DFT results

We ran optB88-vdW on hafnium telluride (Hf3Te2) (I4/mmm) and found that its mean density of states in a window of roughly ±0.2 eV centred on E_F is 0.562 states/eV per atom. When potassium bismuth tin oxide (KBiSn2O6) (P4mm) is calculated with HSE06 hybrid DFT, the electron effective mass m* is 0.28 mₑ. We ran DD-r2SCANH on ordered In0.25Ga0.5Al0.25As (Cm) (at the lattice parameters of InGa2AlP4) and found that its theoretical lowest direct bandgap is 2.194 eV. When GaAl2BN4 (I-42m) (-1% (001) biaxial strain) is calculated with r2SCAN meta-GGA (remark: without LO-TO splitting), the highest Γ-point phonon frequency is 815 cm^-1. When the Ni-Al compound NiAl2 (P-62m) is calculated with MS-B86bl, the cell volume per atom is 13.4 A^3/atom. We ran r2SCAN+D3(BJ) on α-KrF2 (I4/mmm) (pressurized to 6 GPa) and found that its cell volume per atom is 14.7 A^3/atom. We ran GAM on ordered Rb0.5K0.5LiTe (P4mm) and found that its elastic constant C33 is 25.51 GPa, its elastic constant C44 is 8.98 GPa, its Voigt-Reuss-Hill Poisson ratio ν_VRH is 0.248, its isotropic aggregate V_P is 3.066 km/s, its shear sound speed (polycrystalline) is 1.776 km/s and its Debye temperature Θ_D from the average sound velocity is 182.0 K. We ran MACE-MPA-0 (machine-learned potential) on vanadium aluminum fluoride (VAl2F4) (I4/mmm) and found that its elastic constant C44 is 19.06 GPa, its Voigt-Reuss-Hill Poisson ratio ν_VRH is 0.293, its isotropic aggregate V_P is 6.136 km/s, its shear sound speed (polycrystalline) is 3.321 km/s and its Debye temperature Θ_D from the average sound velocity is 420.3 K.